crystal	symmetry	method	calculated highest occupied to lowest unoccupied eigenvalue gap [eV]
Sr2AlBiO6	I4/m	DD-r²SCANH	3.177